gaseous RuOBr4⁻, doublet, anion of: tetrabromooxoruthenium | ωB97X-D3(BJ) | maximum Br-Ru-O angle: 114 degrees
gaseous RuOBr3, name: tribromooxoruthenium | ωB97X-D3(BJ) | maximum Br-Ru-O angle: 119 degrees